Simulation summary

Within r2SCAN, K2Na6Mg7ZnH24 in R-3 is found to have a shear modulus of elasticity of 30 GPa and a Young's modulus (Y) of 73 GPa. Sc3AsS3 in Pm-3m was studied in r2SCAN+rVV10, where its shear modulus of elasticity equals 62 GPa and its Young's modulus (Y) equals 151 GPa. the copper niobium fluoride CuNbF8 in P2_1 was studied in r2SCAN+rVV10, where its shear modulus of elasticity equals 21 GPa and its Young's modulus (Y) equals 51 GPa. Ti10Hg7N6 in P63/mmc was studied in r2SCAN, where its shear modulus of elasticity equals 72 GPa and its Young's modulus (Y) equals 185 GPa. Within r2SCAN, the cobalt nickel silicide CoNi3Si4 in Pm is found to have a shear modulus of elasticity of 91 GPa and a Young's modulus (Y) of 236 GPa. KCuCr2O4 in P-3m1 was studied in r2SCAN+U, where its shear modulus of elasticity equals 66 GPa and its Young's modulus (Y) equals 171 GPa. Ac2NiO4 in I4/mmm was studied in r2SCAN+U, where its shear modulus of elasticity equals 75 GPa and its Young's modulus (Y) equals 193 GPa. Within r2SCAN, the scandium titanium nitride Sc3Ti3N5 in P2_1/m is found to have a shear modulus of elasticity of 152 GPa and a Young's modulus (Y) of 366 GPa. Within r2SCAN+rVV10, EuSc22HfTe12Se24 in Pmm2 is found to have a shear modulus of elasticity of 31 GPa and a Young's modulus (Y) of 76 GPa. the rhenium boride ReB in Pnma was studied in r2SCAN, where its shear modulus of elasticity equals 135 GPa and its Young's modulus (Y) equals 363 GPa. Within r2SCAN+U, the lead vanadium oxide PbVO4 in Pnnm is found to have a shear modulus of elasticity of 29 GPa and a Young's modulus (Y) of 75 GPa. the silver titanium sulfide AgTi3S6 in P-31m was studied in r2SCAN, where its shear modulus of elasticity equals 26 GPa and its Young's modulus (Y) equals 68 GPa. Within r2SCAN, garnet-type Na3Sc2V3O12 is found to have a shear modulus of elasticity of 43 GPa and a Young's modulus (Y) of 110 GPa. NaLi2Mg6Ga3Te12 in P1 was studied in r2SCAN+rVV10, where its shear modulus of elasticity equals 11 GPa and its Young's modulus (Y) equals 29 GPa. the Sm-Ir-Tl compound Sm4IrTl in F-43m was studied in r2SCAN, where its shear modulus of elasticity equals 27 GPa and its Young's modulus (Y) equals 72 GPa. Within r2SCAN, the manganese cobalt boride Mn3Co20B6 in Fm-3m is found to have a shear modulus of elasticity of 109 GPa and a Young's modulus (Y) of 277 GPa.